DFT results

[DFT-r2SCAN] Si, nearest-neighbor Ga(Si)–In(Si) pair, minimum-energy configuration at every charge state (remark: the pair may not be bound; one charge would lose its carrier to a band): transition level above valence band (-1/-2) = 0.87 eV, pressure coefficient of the transition level's height above the valence band (-1/-2) = -3 meV/GPa, pressure coefficient of the transition level's depth below the conduction band (-1/-2) = -15 meV/GPa